| Formula | Case | Theory | Remark | Result |
|---|---|---|---|---|
| pristine Si(100) in the p(2×2) asymmetric-dimer structure | one impact of a neutral 5 eV H atom, incident along the normal, aimed at a point 0.1 Å from the highest Si atom, on a line that passes 0.10 Å from Si at the top and 1.82 Å from Si 1.4 Å below the top, slab at 0 K, depths below the host's highest atom, negative above it | r2SCAN molecular dynamics | one trajectory, not a mean | instantaneous depth of the bombarding particle 10.5 fs into the trajectory -1.90 Å; instantaneous depth of the bombarding particle 12.5 fs into the trajectory -2.51 Å; instantaneous depth of the bombarding particle 14.7 fs into the trajectory -3.13 Å |
| clean m-HfO2(-111) | one impact of a neutral 35 eV Ar atom, incident along the normal, aimed at a point 0.1 Å from the highest Hf atom, on a line that passes 1.69 Å from O at the top and 0.10 Å from Hf 0.9 Å below the top, slab at 0 K, depths below the host's highest atom, negative above it | r2SCAN molecular dynamics | one trajectory, not a mean | instantaneous depth of the bombarding particle 1 fs into the trajectory -3.52 Å; instantaneous depth of the bombarding particle 6 fs into the trajectory -2.87 Å; instantaneous depth of the bombarding particle 11 fs into the trajectory -2.22 Å; instantaneous depth of the bombarding particle 16 fs into the trajectory -1.57 Å; instantaneous depth of the bombarding particle 21.2 fs into the trajectory -0.93 Å; instantaneous depth of the bombarding particle 26.2 fs into the trajectory -0.52 Å |